compound, case, functional, remark, result
"gallium zinc oxide (amorphous, 2 Ga per 1 Zn)", "O atom (bonded to 1 Ga and 3 Zn at 1.84 to 2.27 Å), defect-free, quenched sample 8", LAK on r²SCAN geometries, such values missed their lab check; a learned potential made the glass, ¹⁷O quadrupolar coupling constant C_Q 2.44 MHz
glassy Ga₂O₃, "O atom (bonded to 3 Ga; 3.36 Å from the defect) at an O vacancy (charge +2; the missing O was bonded to 3 Ga; nearest metals Ga at 1.6 Å, Ga at 2.0 Å, Ga at 2.1 Å, Ga at 3.6 Å and Ga at 3.6 Å)", DFT-r2SCAN, such values missed their lab check; a learned potential made the glass; includes a lasting rearrangement of the glass, ¹⁷O quadrupolar coupling constant C_Q 6.57 MHz; asymmetry parameter η of the electric field gradient tensor 0.82
amorphous In-Ga-Zn oxide (In:Ga:Zn = 10:1:1), "O atom (bonded to 4 In at 2.09 to 2.30 Å), defect-free, quenched sample 7", LAK on r²SCAN geometries, such values missed their lab check; a learned potential made the glass, ¹⁷O quadrupolar coupling constant C_Q 2.33 MHz
"indium zinc oxide (amorphous, 1 In per 1 Zn)", "O atom (bonded to 3 In and 1 Zn; 3.03 Å from the defect) at an O vacancy (charge +2; the missing O was bonded to 3 In and 1 Zn; nearest metals Zn at 1.8 Å, In at 2.5 Å, In at 2.7 Å, In at 2.7 Å and Zn at 3.0 Å)", LAK on r²SCAN geometries, "such values missed their lab check; a learned potential made the glass; includes a lasting rearrangement of the glass; the sign means little, as η is near 1", ¹⁷O quadrupolar coupling constant C_Q -1.30 MHz
amorphous In-Ga oxide (In:Ga = 1:1), "O atom (bonded to 3 In and 1 Ga; 3.49 Å from the defect) at interstitial H (charge -1; as a hydroxyl; nearest metals Ga at 2.3 Å, Ga at 2.6 Å, In at 2.6 Å, Ga at 2.6 Å and In at 2.7 Å)", LAK on r²SCAN geometries, "such values missed their lab check; a learned potential made the glass; metals trap two of the electrons, and in HSE06 such forms are almost never as stable as charge +1; includes a lasting rearrangement of the glass", ¹⁷O quadrupolar coupling constant C_Q 1.86 MHz
"indium zinc oxide (amorphous, 2 In per 1 Zn)", "O atom (bonded to 2 In and 2 Zn; 2.85 Å from the defect) at an O vacancy holding one H (charge +1; as H on metal; the missing O was bonded to 1 In and 2 Zn; nearest metals Zn at 1.9 Å, In at 1.9 Å, Zn at 2.4 Å, In at 3.4 Å and In at 3.5 Å)", LAK on r²SCAN geometries, such values missed their lab check; a learned potential made the glass, ¹⁷O quadrupolar coupling constant C_Q 3.67 MHz
amorphous In-Ga-Zn oxide (In:Ga:Zn = 2:3:1), "O atom (neighbours Zn at 1.96 Å (which has 4 O), In at 2.11 Å (5 O), In at 2.23 Å (6 O), In at 2.46 Å (5 O); 2.14 Å from the defect) at an O vacancy (charge +2; the missing O was bonded to 2 In and 1 Ga; nearest metals In at 1.7 Å, Ga at 2.1 Å, In at 2.5 Å, Ga at 2.8 Å and Zn at 3.0 Å)", DFT-r2SCAN, "such values missed their lab check; a learned potential made the glass; includes a lasting rearrangement of the glass; the sign means little, as η is near 1", ¹⁷O quadrupolar coupling constant C_Q -1.46 MHz; asymmetry parameter η of the electric field gradient tensor 0.81
a-InGaZnO (In:Ga:Zn = 1:4:1), "O atom (bonded to 1 In, 1 Ga and 1 Zn; 3.54 Å from the defect) at an O vacancy holding one H (charge +1; as H on metal; the missing O was bonded to 1 In, 1 Ga and 1 Zn; nearest metals Ga at 2.1 Å, Zn at 2.1 Å, In at 2.7 Å, Ga at 2.7 Å and Zn at 3.1 Å)", HSE06 on r²SCAN geometries, "such values missed their lab check; a learned potential made the glass; the sign means little, as η is near 1", ¹⁷O quadrupolar coupling constant C_Q -5.45 MHz
amorphous In-Ga-Zn oxide (In:Ga:Zn = 3:1:2), "O atom (bonded to 1 In, 1 Ga and 1 Zn; to 3 In and 1 Zn without the defect; 3.02 Å from the defect) at an O vacancy holding one H (charge -1; as H on metal; the missing O was bonded to 1 In and 3 Zn; nearest metals Zn at 1.7 Å, Zn at 1.9 Å, In at 2.0 Å, Zn at 2.1 Å and Zn at 3.3 Å)", DFT-r2SCAN, "such values missed their lab check; a learned potential made the glass; it may ionize in a larger cell; metals trap two of the electrons, and in HSE06 such forms are almost never as stable as charge +1", ¹⁷O quadrupolar coupling constant C_Q 3.80 MHz; asymmetry parameter η of the electric field gradient tensor 0.66
"indium gallium oxide (amorphous, 1 In per 2 Ga)", "O atom (bonded to 3 In and 1 Ga; 3.56 Å from the defect) at interstitial H (charge -1; as H on metal; nearest metals Ga at 1.7 Å, In at 2.1 Å, Ga at 2.5 Å, Ga at 3.1 Å and Ga at 3.4 Å)", HSE06 on r²SCAN geometries, such values missed their lab check; a learned potential made the glass; usually not the lowest form at this charge, ¹⁷O quadrupolar coupling constant C_Q -2.23 MHz
low-density amorphous InGaZnO₄ (5.24 g/cm³), "O atom (neighbours Ga at 1.75 Å (which has 4 O), Zn at 1.90 Å (4 O), In at 2.16 Å (4 O); 3.3 Å from the defect) at an O vacancy with one H 2.5 Å away (charge -1; as H on metal; the missing O was bonded to 2 In and 2 Zn; the metals nearest to the vacant site are In at 1.7 Å, Zn at 1.8 Å, In at 2.1 Å, Zn at 2.3 Å and Ga at 3.4 Å)", HSE06 on r²SCAN geometries, "such values missed their lab check; a learned potential made the glass; it may ionize in a larger cell; metals trap two of the electrons, and in HSE06 such forms are almost never as stable as charge +1", ¹⁷O quadrupolar coupling constant C_Q 4.84 MHz; asymmetry parameter η of the electric field gradient tensor 0.62
"gallium zinc oxide (amorphous, 1 Ga per 5 Zn)", "O atom (bonded to 1 Ga and 2 Zn at 1.81 to 1.92 Å) (the higher in coupling of 2 such), defect-free, quenched sample 6", LAK on r²SCAN geometries, such values missed their lab check; a learned potential made the glass, ¹⁷O quadrupolar coupling constant C_Q 4.05 MHz
"gallium zinc oxide (amorphous, 5 Ga per 1 Zn)", "O atom (bonded to 2 Ga and 1 Zn; 3.44 Å from the defect) at an O vacancy (charge +2; the missing O was bonded to 2 Ga and 1 Zn; nearest metals Ga at 1.6 Å, Ga at 2.4 Å, Zn at 2.8 Å, Ga at 3.4 Å and Ga at 3.6 Å)", LAK on r²SCAN geometries, such values missed their lab check; a learned potential made the glass, ¹⁷O quadrupolar coupling constant C_Q 5.61 MHz
a-InGaZnO (In:Ga:Zn = 2:1:3), "O atom (bonded to 1 In and 3 Zn; to 4 Zn without the defect; 2.99 Å from the defect) at an O vacancy holding one H (charge -1; as H on metal; the missing O was bonded to 1 Ga and 3 Zn; nearest metals Ga at 1.8 Å, Zn at 1.9 Å, Zn at 2.5 Å, Zn at 2.9 Å and Zn at 3.3 Å)", DFT-r2SCAN, "such values missed their lab check; a learned potential made the glass; it may ionize in a larger cell; metals trap two of the electrons, and in HSE06 such forms are almost never as stable as charge +1", ¹⁷O quadrupolar coupling constant C_Q -2.74 MHz; asymmetry parameter η of the electric field gradient tensor 0.67
"indium zinc oxide (amorphous, 5 In per 1 Zn)", "O atom (bonded to 3 In and 1 Zn; to 4 In and 1 Zn without the defect; 3.60 Å from the defect) at an O vacancy (charge 0; the missing O was bonded to 2 In and 1 Zn; nearest metals In at 1.2 Å, In at 2.1 Å, Zn at 2.2 Å, Zn at 3.1 Å and In at 3.4 Å)", HSE06 on r²SCAN geometries, such values missed their lab check; a learned potential made the glass, ¹⁷O quadrupolar coupling constant C_Q -2.71 MHz
amorphous In-Ga oxide (In:Ga = 2:1), "O atom (bonded to 2 In and 1 Ga; 3.29 Å from the defect) at an O vacancy (charge 0; the missing O was bonded to 3 In; nearest metals In at 1.7 Å, In at 2.0 Å, In at 2.2 Å, In at 3.2 Å and In at 3.3 Å)", LAK on r²SCAN geometries, such values missed their lab check; a learned potential made the glass, ¹⁷O quadrupolar coupling constant C_Q 4.87 MHz
amorphous In-Zn oxide (In:Zn = 1:2), "O atom (neighbours Zn at 1.97 Å (which has 4 O), Zn at 2.07 Å (5 O), In at 2.08 Å (5 O), In at 2.29 Å (5 O); 2.93 Å from the defect) at an O vacancy (charge 0; the missing O was bonded to 1 In and 3 Zn; nearest metals Zn at 1.7 Å, Zn at 1.8 Å, In at 2.2 Å, Zn at 2.7 Å and In at 3.0 Å)", HSE06 on r²SCAN geometries, such values missed their lab check; a learned potential made the glass; it may ionize in a larger cell; includes a lasting rearrangement of the glass, ¹⁷O quadrupolar coupling constant C_Q -3.82 MHz; asymmetry parameter η of the electric field gradient tensor 0.68
a-InGaZnO (In:Ga:Zn = 3:1:1), "O atom (bonded to 3 In; 3.79 Å from the defect) at interstitial H (charge -1; as a hydroxyl; nearest metals In at 2.7 Å, In at 2.7 Å, In at 2.7 Å, In at 2.8 Å and Ga at 3.1 Å)", LAK on r²SCAN geometries, "such values missed their lab check; a learned potential made the glass; metals trap two of the electrons, and in HSE06 such forms are almost never as stable as charge +1; includes a lasting rearrangement of the glass", ¹⁷O quadrupolar coupling constant C_Q 5.52 MHz
"indium gallium oxide (amorphous, 3 In per 1 Ga)", "O atom (bonded to 2 In and 1 Ga; 2.86 Å from the defect) at an O vacancy (charge +2; the missing O was bonded to 2 In and 1 Ga; nearest metals Ga at 2.3 Å, In at 2.5 Å, In at 2.5 Å, Ga at 2.6 Å and In at 2.9 Å)", DFT-r2SCAN, such values missed their lab check; a learned potential made the glass, ¹⁷O quadrupolar coupling constant C_Q 4.68 MHz; asymmetry parameter η of the electric field gradient tensor 0.15
amorphous In-Ga-Zn oxide (In:Ga:Zn = 3:2:1), "O atom (bonded to 1 In, 1 Ga and 2 Zn; to 1 Ga and 2 Zn without the defect; 2.80 Å from the defect) at an O vacancy with two H 2.1 and 4.1 Å away (charge +2; as one H on metal and a hydroxyl; the missing O was bonded to 1 In and 2 Ga; the metals nearest to the vacant site are Ga at 2.4 Å, In at 2.5 Å, Ga at 2.6 Å, In at 3.2 Å and In at 3.3 Å)", DFT-r2SCAN, such values missed their lab check; a learned potential made the glass, ¹⁷O quadrupolar coupling constant C_Q -1.38 MHz; asymmetry parameter η of the electric field gradient tensor 0.31
"gallium zinc oxide (amorphous, 1 Ga per 1 Zn)", "O atom (of a hydroxyl; neighbours Ga at 1.88 Å (which has 4 O), Zn at 1.99 Å (4 O); H at 0.985 Å; 0.99 Å from the defect) at interstitial H (charge -1; as a hydroxyl; nearest metals Zn at 2.4 Å, Ga at 2.5 Å, Ga at 2.6 Å, Zn at 2.6 Å and Ga at 2.9 Å)", DFT-r2SCAN, such values missed their lab check; a learned potential made the glass; metals trap two of the electrons, ¹⁷O quadrupolar coupling constant C_Q 6.62 MHz; asymmetry parameter η of the electric field gradient tensor 0.76
amorphous In-Ga oxide (In:Ga = 1:5), "O atom (bonded to 1 In and 2 Ga; 3.69 Å from the defect) at interstitial H (charge -1; as a hydroxyl; nearest metals Ga at 2.6 Å, In at 2.7 Å, Ga at 2.8 Å, Ga at 2.9 Å and Ga at 3.2 Å)", DFT-r2SCAN, "such values missed their lab check; a learned potential made the glass; metals trap two of the electrons, and in HSE06 such forms are almost never as stable as charge +1; includes a lasting rearrangement of the glass", ¹⁷O quadrupolar coupling constant C_Q 5.82 MHz; asymmetry parameter η of the electric field gradient tensor 0.51
a-InGaZnO (In:Ga:Zn = 1:2:1), "O atom (bonded to 1 In and 2 Ga; 3.67 Å from the defect) at interstitial H (charge +1; as a hydroxyl; nearest metals In at 2.6 Å, Zn at 2.7 Å, In at 2.8 Å, Zn at 2.9 Å and In at 3.0 Å)", LAK on r²SCAN geometries, such values missed their lab check; a learned potential made the glass, ¹⁷O quadrupolar coupling constant C_Q 4.28 MHz
amorphous In-Ga-Zn oxide (In:Ga:Zn = 1:3:6), "O atom (bonded to 1 In, 1 Ga and 2 Zn at 1.94 to 2.20 Å), defect-free, quenched sample 8", LAK on r²SCAN geometries, such values missed their lab check; a learned potential made the glass, ¹⁷O quadrupolar coupling constant C_Q 1.89 MHz
a-InGaZnO (In:Ga:Zn = 2:1:1), "O atom (bonded to 2 In and 1 Ga; 2.53 Å from the defect) at an O vacancy holding one H (charge +1; as H on metal; the missing O was bonded to 1 In, 2 Ga and 1 Zn; nearest metals Ga at 1.8 Å, Zn at 1.8 Å, In at 2.2 Å, Ga at 2.9 Å and In at 3.7 Å)", LAK on r²SCAN geometries, "such values missed their lab check; a learned potential made the glass; the sign means little, as η is near 1", ¹⁷O quadrupolar coupling constant C_Q -4.36 MHz
a-InGaZnO (In:Ga:Zn = 1:3:2), "O atom (bonded to 1 Ga and 2 Zn; 3.07 Å from the defect) at an O vacancy with one H 2.2 Å away (charge -1; as H on metal; the missing O was bonded to 3 Ga; the metals nearest to the vacant site are Ga at 1.6 Å, Ga at 1.6 Å, Ga at 2.5 Å, Ga at 3.2 Å and Ga at 3.3 Å)", HSE06 on r²SCAN geometries, "such values missed their lab check; a learned potential made the glass; metals trap two of the electrons, and in HSE06 such forms are almost never as stable as charge +1", ¹⁷O quadrupolar coupling constant C_Q 4.65 MHz
amorphous In-Zn oxide (In:Zn = 1:3), "O atom (bonded to 1 In and 3 Zn; 3.94 Å from the defect) at an O vacancy (charge 0; the missing O was bonded to 2 In and 1 Zn; nearest metals Zn at 1.2 Å, In at 1.9 Å, In at 2.1 Å, Zn at 3.2 Å and Zn at 3.4 Å)", LAK on r²SCAN geometries, "such values missed their lab check; a learned potential made the glass; the sign means little, as η is near 1", ¹⁷O quadrupolar coupling constant C_Q -2.74 MHz
amorphous In-Zn oxide (In:Zn = 1:5), "O atom (bonded to 4 Zn; 3.86 Å from the defect) at an O vacancy with one H 3.5 Å away (charge -1; as H on metal; the missing O was bonded to 1 In and 3 Zn; the metals nearest to the vacant site are In at 1.6 Å, Zn at 1.9 Å, Zn at 2.6 Å, Zn at 2.6 Å and Zn at 3.0 Å)", DFT-r2SCAN, "such values missed their lab check; a learned potential made the glass; metals trap two of the electrons, and in HSE06 such forms are almost never as stable as charge +1; includes a lasting rearrangement of the glass", ¹⁷O quadrupolar coupling constant C_Q 1.39 MHz; asymmetry parameter η of the electric field gradient tensor 0.58